First-principles data

Crystal; Theory; Remark; Result
PbTiO3/KxNa1−xNbO3 (x = 0.5) on KSbO3(001); a dielectric-dependent hybrid+SOC; this method failed a lab check: barrier for electrons; band offset CBM(K0.5Na0.5NbO3) − CBM(PbTiO3) -0.419 eV
CdP2(010) (Pna21)/ZrSe2(0001) (P-3m1) interface; r²SCAN+rVV10 with HSE06 band edges; -; "band offset VBM(CdP2) − VBM(ZrSe2) 0.341 eV; band offset CBM(CdP2) − CBM(ZrSe2) 1.61 eV"
AlInAs2(001) (P-4m2) [zincblende (100)]/Sr2TiO4(001) (I4/mmm) stack; r²SCAN+rVV10; -; "W_sep 0.762 J m⁻²; minimum distance across the interface d_min 2.15 Å; interface dipole (ID) 2.60 eV"
CdS(110) (F-43m) with a ScPt3(110) (Pm-3m) overlayer; r²SCAN+rVV10 with HSE06 band edges; this method failed a lab check: a barrier's change between two metals on one substrate; "Schottky barrier to the conduction band 0.193 eV; Schottky barrier to the valence band 1.92 eV"
BaTe2(112) (I4/mcm)/PtS(101) (P42/mmc) interface; r²SCAN+rVV10 with HSE06 band edges; -; "band offset VBM(BaTe2) − VBM(PtS) 0.224 eV; band offset CBM(BaTe2) − CBM(PtS) -0.263 eV"
Cu3Au(111) (Pm-3m)/CoSn(0001) (P6/mmm) stack; r²SCAN+rVV10; -; "W_sep 3.41 J m⁻²; minimum distance across the interface d_min 2.58 Å; contact potential difference Φ(Cu3Au) − Φ(CoSn) 0.280 eV"
R-3m RbNdS2(0001) on P-3m1 HfS2(0001); r²SCAN+rVV10; -; "W_sep 0.301 J m⁻²; minimum distance across the interface d_min 3.24 Å; interface dipole (ID) -3.04 eV"